[DFT (LDA)] orthorhombic CoNiGe2 (space group Pmn2_1, no. 31), (010) surface, film thickness 21.3 Å: work function = 4.7 eV
[r2SCAN+D3(BJ)] rhombohedral BiSbSe3 (space group R3m, no. 160), nanosheet, 2 layers thick (remark: doubtful): ionization potential = 5.5 eV
[WC] orthorhombic ordered Si0.5Sn0.5 (space group Ama2, no. 40), (100) surface, film thickness: 8.4 Å, termination: H: electron affinity = 3.4 eV
[DFT-PBEsol] Sc4AlInN6 (space group Cmmm), (010) surface, 6.7 Å film (remark: doubtful: it includes the strain energy of another functional's geometry): surface energy = 1.2 J/m²
[DFT (LDA)] B1 table salt, (001) surface, film thickness 11.2 Å (remark: doubtful: it includes the strain energy of another functional's geometry): surface energy = 0.2 J/m² [expt.: surface energy = 0.3 J/m² ((001) face, extrapolated to 0 K, cleavage or contact angle)]
[PBE0@PBE] AlTaO4 (space group C2/m), (001) surface, 6.2 Å film: ionization potential = 8.5 eV
[DFT (LDA)] anatase-type stannic oxide, bismuth atom occupying a tin lattice site (BiSn), on 1 of 10 sublattice sites: lattice constant a = 4.006 Å, lattice constant c = 10.35 Å, mean distance from the doped site to its 6 nearest neighbours = 2.167 Å, change in volume per atom = 2.727 %
[DFT (LDA)] trigonal Sr2CaF6 (space group P-3m1, no. 164), (11-20) surface, film thickness 5.9 Å: surface energy = 0.7 J/m²
[PW91] orthorhombic Ga2Al3P3As2 (space group Imm2, no. 44), (100) surface, film thickness 4.0 Å (remark: doubtful: it includes the strain energy of another functional's geometry): surface energy = 0.6 J/m²
[HSE06+D3(BJ)] GeC (germanium carbide), neutral carbon monovacancy (VC) in a sheet, 32-atom supercell (remark: doubtful): electron affinity = 4.0 eV
[revPBE] orthorhombic NbW3S8 (space group Pmm2, no. 25): density of states within about 0.4 eV of the Fermi level = 0.226 states/eV per atom
[BLYP] orthorhombic FePtNi2 (space group Imma, no. 74), (110) surface, film thickness 4.2 Å: density of states within about 0.2 eV of the Fermi level = 1.056 states/eV per atom, spin polarisation near the Fermi level = -71.98 %, largest spin moment on one atom = 3.038 μB
[DFT-PBEsol] Cd2Zn2S3Se (space group P3m1), neutral Cd interstitial, 32-atom cell, from the pure elements: formation energy = 2.2 eV
[DFT-PBEsol] trigonal Ga3Al3N5P (space group P3m1, no. 156), neutral nitrogen self-interstitial (N_i), relative to the pure elements, supercell of 36 atoms: formation energy = -0.8 eV
[PET-OMat-S (machine-learned potential)] trigonal InAuNiSn (space group P3m1, no. 156): elastic constant C44 = 38.58 GPa, Poisson's ratio (Hill average) = 0.349, longitudinal speed of sound in a polycrystal = 3.511 km/s, transverse speed of sound in a polycrystal = 1.692 km/s, elastic Debye temperature = 208.1 K
[DFT-PBEsol] orthorhombic SnSSe (space group Imma, no. 74), (110) surface, film thickness 10.6 Å: ionization potential = 5.8 eV